second intermediate along the aqueous H₂O₂ oxidation pathway of the In-P bond in In(OH)₂(H₂O)-PH₂, a model cluster for InP, no further explicit waters, etchant at 1 mol/L, multistep oxidation; at this point: with the bond whole and a new group other than water on the metal by ωB97M-V/SMD//B3LYP-D4 → Wiberg bond order between the central In and the leaving P 0.46, charge of the central In in Knizia's intrinsic atomic orbital scheme 1.48 e, IAO charge on the leaving P 0.20 e